Simulation summary

Task: estimate the CAM-B3LYP+SOC result for TlTaF6 (No. 166).
Answer: calculated direct band gap 9.225 eV

Q: What does HSE06 give for Ge2N2O (No. 36)?
A: The calculated direct band gap is 4.563 eV.

Q: What does HSE06 give for Ba4AsSe2Cl (No. 10)?
A: The calculated direct band gap is 1.198 eV.

Task: estimate the HISS result for Y2AlN3 (No. 71) (+2.4% biaxial strain in the (010) plane).
Answer: calculated direct band gap 2.921 eV

Q: What does HSE06 give for Li3InAg2At6 (No. 157)?
A: The calculated direct band gap is 3.001 eV and the harmonic average of the effective mass of holes over crystal directions is 1.427 m_e.

Q: What does HSE06 give for GaAl2PAs2 (No. 119)?
A: The calculated direct band gap is 2.201 eV.

Q: What does HSE06 give for InGa5ScN7 (No. 160)?
A: The calculated direct band gap is 2.202 eV and the harmonic average of the effective mass of holes over crystal directions is 0.723 m_e.

Q: What does TPSSh give for MgBe5S2Te4 (No. 156)?
A: The calculated direct band gap is 1.732 eV.

Task: estimate the HISS+SOC result for Ga2Al3As5 (No. 8) (at 2 GPa).
Answer: calculated direct band gap 2.763 eV

Q: What does HSE06 give for L21 TaFe2Al (at 8 GPa)?
A: The calculated direct band gap is 1.825 eV.

Q: What does HSE06 give for Au2Ga2Te3Se (No. 5) (-1.2% biaxial strain in the (001) plane)?
A: The calculated direct band gap is 0.260 eV.

Task: estimate the HSE06 result for PbCO2Cl (No. 12) (+2% biaxial strain in the (010) plane).
Answer: calculated direct band gap 4.418 eV